Compound  Space group  Method  Computed least direct gap [eV]
Ge2SbTe2  R3m  HSE06  0.60